First-principles data

crystal	space group	functional	remark	magnetic moment [μB per atom]
CaCo<sub>2</sub>Ga<sub>3</sub>	Cmcm, orthorhombic	DFT (r2SCAN)	-	0.00
LiPdSb	P6<sub>3</sub>/mmc, hexagonal	DFT (PBEsol)	-	0.00
GaS<sub>2</sub>	C2/m, monoclinic	r²SCAN+rVV10	-	0.00
La<sub>2</sub>Y<sub>3</sub>Ru<sub>2</sub>	C2/c, monoclinic	DFT (r2SCAN)	-	0.00
Sc<sub>6</sub>Cu<sub>2</sub>O	P2<sub>1</sub>/c, monoclinic	DFT (r2SCAN)	-	0.00
Zr<sub>6</sub>ON	R32, rhombohedral	DFT (r2SCAN)	-	0.00
Sc<sub>4</sub>SeS<sub>2</sub>	R-3m, rhombohedral	r²SCAN+rVV10	-	0.00
Zr<sub>3</sub>PtC	Cmcm, orthorhombic	hybrid DFT (HSE06)	-	0.00
WRu<sub>6</sub>In<sub>5</sub>	Cmmm, orthorhombic	DFT (r2SCAN)	-	0.00
Hf3Al4C6	R-3m	DFT (PBEsol)	-	0.00
tetragonal pentatantalum trisilicide	-	DFT (r2SCAN)	-	0.00
HfXe15N16H16O48F32	Cm	r²SCAN+D4	the magnetic order is undecided	0.02
Ca<sub>5</sub>Cu<sub>2</sub>N<sub>4</sub>	P4/ncc, tetragonal	DFT (r2SCAN)	-	0.00
Mg<sub>15</sub>Hf<sub>48</sub>SnN<sub>16</sub>	Fmm2, orthorhombic	DFT (r2SCAN)	-	0.00
FeNiSb<sub>4</sub>	P2<sub>1</sub>/c, monoclinic	DFT (r2SCAN)	-	0.00
CaZn<sub>2</sub>Si<sub>2</sub>	I4/mmm, tetragonal	r²SCAN+rVV10	-	0.00
Pb<sub>3</sub>(BO<sub>3</sub>)<sub>2</sub>	C2/m, monoclinic	HSE06+D3	-	0.00
Sc<sub>5</sub>S<sub>3</sub>	Pnma, orthorhombic	DFT (r2SCAN)	-	0.00
Y<sub>8</sub>ReSi<sub>7</sub>O<sub>28</sub>	P1, triclinic	DFT (r2SCAN)	the magnetic order is undecided	0.02
V<sub>2</sub>Ru<sub>3</sub>In	P-3m1, trigonal	DFT (r2SCAN)	-	0.17
Be<sub>31</sub>FeO<sub>32</sub>	Fmm2, orthorhombic	r²SCAN0	the magnetic order is undecided	0.06
Rh3ErGe7	R-3c, No. 167	DFT (r2SCAN)	4f moments left out	0.00
Sb2Te2S	R-3m	optB86b-vdW	-	0.00
Y<sub>2</sub>Ni<sub>2</sub>Cu	Immm, orthorhombic	DFT (PBEsol)	-	0.00
CaRh<sub>6</sub>SiSb<sub>3</sub>	P-6m2, hexagonal	DFT (r2SCAN)	-	0.00
cubic double perovskite lead scandium tantalum oxide	-	hybrid DFT (HSE06)	-	0.00
sodium lutetium sulfide	R-3m, rhombohedral	r²SCAN+rVV10	-	0.00
Tl<sub>2</sub>MoOF<sub>5</sub>	I4mm, tetragonal	HSE06+D3	the magnetic order is undecided	0.11
MgCdZn<sub>2</sub>O<sub>4</sub>	I-42m, tetragonal	r²SCAN+rVV10	-	0.00
alpha-caustic soda	Cmcm, orthorhombic	r²SCAN+rVV10	-	0.00
hexagonal delafossite YCuO<sub>2</sub>	-	r²SCAN+U+rVV10	-	0.00
CuZn<sub>15</sub>Hf<sub>16</sub>O<sub>48</sub>	P1, triclinic	DFT (r2SCAN)	the magnetic order is undecided	0.01